Computed values

crystal & space group & case & method & remark & result \\
\hline
Pd₅Se₄ & P2₁/c & (101̄) surface & r2SCAN meta-GGA & - & surface energy 0.7 J/m² \\
MoCr7 & R-3m & - & DFT (PBEsol) & - & mean E_vac for a set of vacancies 2.62 eV \\
CsK(ClO4)2 & R-3m & - & HSE06 hybrid DFT & - & calculated E_g (direct) 7.89 eV \\
InGa₂As₃ & Cc & - & TASK & - & calculated TASK band gap indirectness (E_dir − E_g) 0.00 eV \\
CaIrSn & Pnma & - & r²SCAN+rVV10 & - & density 9.05 g cm⁻³; E_hull (compound itself excluded from the hull) -3 meV per atom; E_coh 5.06 eV/atom; total density of states (TDOS) at E_F 0.51 per eV per atom \\
K2FeF6 & I4/mmm & - & r²SCAN+U & the magnetic order is undecided & magnetic moment 0.4 μB per atom \\
Ruddlesden–Popper Sr₄Ti₃O₁₀ & - & aluminum in an interstitial position & a hydrogen-like model (on r²SCAN's band mass) & a hydrogen-like estimate & donor ionization energy 0.00 eV; ionisation energy of the defect's deepest level with respect to the closer band edge 0.01 eV \\
Ge2Sb2Se5 & P-3m1 & - & HSE06+D3 & - & calculated E_gap 0.2 eV \\
TiV₂C & Cmcm & - & r2SCAN meta-GGA & - & magnetic moment 0.0 μB per atom \\
TlPb₃Se₄ & Cmmm & - & r²SCAN+rVV10 & - & modulus of elasticity in shear 20 GPa; Young's modulus E 53 GPa \\
Ca3Ga3N5 & P-1 & - & r2SCAN meta-GGA & - & density 4.37 g cm⁻³; E_hull (compound itself excluded from the hull) 37 meV per atom; E_coh 4.35 eV/atom \\
MgGa₂GeN₄ & I4̄2m & oxygen in an interstitial position & r2SCAN meta-GGA & - & single-atom oxygen binding energy in the host -1.07 eV; ΔV_rel(O_i) 10.6 Å3; change in total cell magnetisation on addition of one oxygen atom 0.00 Bohr magnetons \\
ScMgCo₄B₄ & Cmmm & - & r2SCAN meta-GGA & - & magnetic moment 0.0 μB per atom \\
Sr₂HfO₄ & P4₂/ncm & sodium incorporated on the strontium sublattice & r²SCAN, against HSE06's band edges & - & ionisation energy of the defect's deepest level with respect to the closer band edge 1.13 eV; acceptor energy level E_A measured from the top of the valence band 1.13 eV; classical capture barrier 1.90 eV; acceptor-related photoluminescence band maximum ħω_max 3.06 eV \\
Mg₂HfN₂ & P3̄m1 & - & r²SCAN+rVV10 & - & density 6.35 g cm⁻³; E_hull (compound itself excluded from the hull) 115 meV per atom; E_coh 5.26 eV/atom; total density of states (TDOS) at E_F 0.18 per eV per atom \\
pyrochlore lutetium stannate & - & - & r2SCAN meta-GGA & - & hydrogenic donor binding energy 13.2 meV; a_B* of a hydrogen-like donor 25.0 Å; effective static dielectric constant seen by a point charge 21.7 \\